Simulation summary

WC run on CaCrF5 in C2/m, Ni substituting for Cr (site 1 of 2), 1 in 4 (remark: doubtful) finished: total magnetization of the cell = 0.320 μB, largest on-site spin moment = 2.567 μB